| crystal | case | method | remark | theoretical band gap Eg (counting any defect levels) [eV] |
|---|---|---|---|---|
| ZrO2 in the antipolar Pbca structure with a cation-site Ce doping level of 6.25% | εxx = εyy = -1% referred to the polar phase's (001) plane, this phase's own lowest-energy orientation, one SQS realization, Zr30Ce2O64 | HSE06 on r2SCAN+rVV10 geometries | not checked against measurements | 4.17 |
| wurtzite AlN co-doped with Ca (8.33% of cation sites) and Zr (8.33% of cation sites) | (0001) thin film under +1% biaxial strain, one quasirandom Al40Ca4Zr4N48 supercell | r2SCAN+rVV10 | the same calculation in HSE06 missed its lab check | 2.63 |
| antipolar orthorhombic (Pbca) HfO2 with La on 6.25% of the cation sites and compensating vacancies on 1.56% of the O sites, with the dopants filling adjacent cation planes in turn, normal to the polar phase's c axis | stress-free, Hf30La2O63 cell | HSE06 on r2SCAN+rVV10 geometries | not checked against measurements | 4.89 |
| barium-doped ZrO2 in the polar Pca2_1 phase, Ba on 3.12% of cation sites with compensating V_O on 1.56% of O sites | εxx = εyy = +1% referred to the polar phase's (111) plane, this phase's own lowest-energy orientation, one SQS realization, Zr31BaO63 | DFT-LDA | not checked against measurements | 3.70 |